First-principles data

1. O3 Se3 W2 in Cmm2: PET-MAD-S 1.6 (machine-learned potential) lowest optical phonon at the zone centre (negative if imaginary) -65.05 cm⁻¹
2. cubic RbPbBr3 in Pm-3m: LDA (remark: doubtful: it includes the strain energy of another functional's geometry) energy of formation -1.43 eV/atom